{"compound": "HfSiO4", "space_group": "I41/amd", "system": "Ti dopant on a Hf site, charge -1, spin 1/2, about D2d symmetry, nucleus: Si with 4 O at 1.61 to 1.63 Å, 3.6 Å from the atom with the most spin, mean of 4 alike", "method": "DD-PBE0 on HSE06 geometries", "N↑ − N↓ in the atom's Voronoi cell [electrons]": 0.002}